Simulation summary

Ag5Au4In (C2/m, monoclinic), (100) face, slab thickness = 21.7 Å
functional: PBEsol
surface energy per unit area: 1.2 J m⁻²

ZrTiAs2 (R3m), (11-20) surface, 5.5 Å film
functional: r²SCAN
surface energy per unit area: 1.4 J m⁻²

Ru2Ta (I4_1/amd, tetragonal), (001) face, slab thickness = 12.0 Å
functional: PET-OMat-S (machine-learned potential)
surface energy per unit area: 2.5 J m⁻²

MnRhTe (F-43m), (110) surface, 10.7 Å film
functional: PBEsol
surface energy per unit area: 1.1 J m⁻²

LaIr4B4 (P42/n), (001) surface, 7.9 Å film
functional: PBEsol
surface energy per unit area: 2.3 J m⁻²

CsNiBr3 (cesium nickel tribromide) (P6_3/mmc, hexagonal), (11-20) face, slab thickness = 14.8 Å
functional: r²SCAN
surface energy per unit area: 0.2 J m⁻²

Cl6Cs2FeLi (Fm-3m, cubic), (110) face, slab thickness = 7.1 Å
functional: PBEsol
remark: not the ground state
surface energy per unit area: 0.2 J m⁻²

Al4AsGaSb4 (Imm2, orthorhombic), (010) face, slab thickness = 10.7 Å
functional: PBEsol
surface energy per unit area: 0.7 J m⁻²

Ti2Ni3Si4 (Cmce), (110) surface, 9.4 Å film
functional: r2SCAN+rVV10
surface energy per unit area: 2.2 J m⁻²

Al4As2InSb3 (Cm, monoclinic), (010) face, slab thickness = 8.5 Å
functional: SevenNet-0+D3(BJ) (machine-learned potential)
surface energy per unit area: 0.6 J m⁻²

Al2Se3 (Imm2), (110) surface, 7.3 Å film
functional: r²SCAN
surface energy per unit area: 0.5 J m⁻²

C2Hf2NTa (P3m1, trigonal), (11-20) face, slab thickness = 8.0 Å
functional: optB88-vdW
remark: doubtful: it includes the strain energy of another functional's geometry
surface energy per unit area: 3.5 J m⁻²